With hybrid DFT (HSE06), we obtain for a near-interface Ga dangling bond (three N neighbours) with an extra F, Si3N4 on GaN(1-100) (at a depth of 0.6 Å in the GaN from interface 1) (remark: one site in one model; a metastable level; a lower structure may be missing; the passivant also bonds to other atoms; the carrier is trapped on other atoms nearby; this method missed its lab check) an ε(+1/0) − E_VBM, GaN of 1.13 eV.
With TASK, we obtain for vacant Ga site near the interface of pseudomorphic Al0.25Ga0.75N on GaN(0001) (1.0 Å into GaN from interface 1, Ga-face GaN (0001) / Al0.25Ga0.75N, 4-fold N coordination) (remark: one site in one model; a metastable level in HSE06; the defect moves or rebonds away from this site; the same calculation in HSE06 missed its lab check) an ε(+3/+2) − E_VBM, GaN of 0.48 eV.
With TASK, we obtain for Fe_Ga near the SiO2/GaN polar-face interfaces (3.2 Å deep in GaN, interface 1, Ga-face (0001) GaN/SiO2) (remark: one site in one model; one charge is only metastable) an ε(+1/0) − E_VBM, GaN of -0.24 eV.
Calculations on an N vacancy with 2 H atoms added near the interface between Al2O3 and GaN(0001) (0.9 Å deep in GaN, interface 2, N-face (000-1) GaN/Al2O3) with hybrid DFT (HSE06) (remark: one site in one model; one charge is only metastable; the passivant doesn't stay bonded at the defect; the defect moves or rebonds away from this site; includes a wider rearrangement of the stack; an unsure charge correction; this method missed its lab check) yield an ε(+4/+3) − E_VBM, GaN of -0.79 eV.
With DFT (r2SCAN), we obtain for vacant Ga site near the interface of pseudomorphic Al0.5Ga0.5N on GaN(0001) (3.6 Å into GaN from interface 1, Ga-face GaN (0001) / Al0.5Ga0.5N, 4-fold N coordination) (remark: one site in one model; one charge is only metastable; the defect moves or rebonds away from this site; includes a wider rearrangement of the stack; the same calculation in HSE06 missed its lab check) an ε(+4/+3) − E_VBM, GaN of -0.42 eV.
Calculations on nitrogen vacancy near the Al2SiO5/GaN(0001) interface (3.5 Å into GaN from interface 2, N-face GaN (000-1) / Al2SiO5, 4-fold Ga coordination) with TASK (remark: one site in one model; a metastable level in HSE06; the same calculation in HSE06 missed its lab check) yield an ε(+1/0) − E_VBM, GaN of 2.94 eV and an ε(0/-1) − E_VBM, GaN of 2.64 eV.
Calculations on nitrogen vacancy near the HfO2/GaN(0001) interface (d = 1.5 Å from interface 1 into GaN, (0001) Ga-face of GaN abutting HfO2, NN: 4 Ga) with TASK (remark: one site in one model; a metastable level in HSE06; the defect moves or rebonds away from this site; includes a wider rearrangement of the stack; the same calculation in HSE06 missed its lab check) yield an ε(+2/+1) − E_VBM, GaN of 1.09 eV.